Crystal	Symmetry	Case	Theory	Remark	Result
ordered In0.375Ga0.625N	Cm	-	DD-RSH-CAM	-	calculated widest gap in the density of states around EF 2.219 eV; calculated energy separation between the highest filled and lowest empty states 2.219 eV
SnSb2Te4	R-3m	Au_Sn center, 1 out of 4	TPSS	doubtful: it includes the strain energy of another functional's geometry	substitutional energy 1.2 eV
intermetallic ZrPtPdIn	F-43m	-	mBEEF	-	average DOS within approximately ±0.2 eV of the Fermi level 0.594 states/eV per atom; mean Fermi velocity ⟨vF⟩ 4.822 10⁵ m/s
magnesium zinc oxide (MgZn2O3)	P-3m1	(10-10) facet, 10.4 Å thick	hybrid DFT (HSE06)	-	EA 4.6 eV